Calculated properties

amorphous Si3N4 surface with 4.3 NH2 nm⁻² and 4.3 NH nm⁻², reaction [C11H19O2]* + HfCl4 → Cl* + [C11H19O2]HfCl3 at a full inhibitor layer of 2,2,6,6-tetramethyl-3,5-heptanedione (enol) (bound by Hthd + NH2* → C11H19O2* + NH3; 1.7 per nm²), less one molecule per cell,, 1.16 nm² cell, gas at 10 Pa
functional: transition-state theory on optB88-vdW//r2SCAN+rVV10
remark: not checked against measurements; its edge-sharing tetrahedra may be unusually reactive; one patch of a glass that a learned potential made; the reference layer relaxed to a lower form; the slab has a lower form; with estimated vibrations
log10 of the rate constant from the adsorbed state in s⁻¹ at 250 °C: -11.3

bare Ru(0001), reaction Hf(NEtMe)4 → Hf(NEtMe)3* + NEtMe* (Hf(NEtMe)4 = tetrakis(ethylmethylamido)hafnium) at a full inhibitor layer of ethanol (bound by EtOH → C2H5O* + ½ H2; 5.7 per nm²), less one molecule per cell,, 1.57 nm² cell, gas at 10 Pa
functional: transition-state theory on optB88-vdW//r2SCAN+rVV10
remark: not checked against measurements; from a constrained structure, not a true saddle; the inhibitors move aside, over an unknown barrier; with estimated vibrations
log10 of the rate constant from the adsorbed state in s⁻¹ at 250 °C: 0.7

amorphous SiO2 with 4.1 OH per 100 Å² of surface, reaction O-[C5H13O2Si]* + Mo(NtBu)2(NMe2)2 → O-Mo(NtBu)2(NMe2)* + [C5H13O2Si]NMe2 (Mo(NtBu)2(NMe2)2 = bis(tert-butylimido)bis(dimethylamido)molybdenum) at a full inhibitor layer of trimethoxy(propyl)silane (bound by Si(nPr)(OMe)3 + H* → SiC5H13O2* + CH4O; 2.8 per nm²), less one molecule per cell,, 1.45 nm² cell, gas at 10 Pa
functional: transition-state theory on HSE06-D3(BJ)//r2SCAN+rVV10
remark: not checked against measurements; an unconfirmed saddle; one patch of a glass that a learned potential made; the slab has a lower form; with estimated vibrations
log10 of the rate constant from the adsorbed state in s⁻¹ at 250 °C: -15.5

amorphous HfO2 with 6.7 OH per 100 Å² of surface, reaction [C4H9O3P]H* + HfCp(NMe2)3 → [C4H9O3P]Hf(C5H5)(NMe2)2* + HNMe2 (HfCp(NMe2)3 = (cyclopentadienyl)tris(dimethylamido)hafnium) at a full inhibitor layer of butylphosphonic acid (bound by BuPO3H2 + OH* → PC4H10O3* + H2O; 3.3 per nm²), less one molecule per cell,, 1.19 nm² cell, gas at 10 Pa
functional: transition-state theory on HSE06-D3(BJ)//r2SCAN+rVV10
remark: not checked against measurements; from a constrained structure, not a true saddle; one patch of a glass that a learned potential made; with estimated vibrations
log10 of the rate constant from the adsorbed state in s⁻¹ at 250 °C: 3.0

amorphous Al2O3 with 7.2 OH per nm², reaction MoF6 → MoF5* + F* at a full inhibitor layer of (dimethylamino)trimethylsilane (bound by SiMe3(NMe2) + H* → SiC3H9* + C2H7N; 2.7 per nm²), 1.11 nm² cell, gas at 10 Pa
functional: transition-state theory on HSE06-D3(BJ)//r2SCAN+rVV10
remark: not checked against measurements; one patch of a glass that a learned potential made; the slab has a lower form; with estimated vibrations
log10 of the rate constant from the adsorbed state in s⁻¹ at 400 °C: -8.0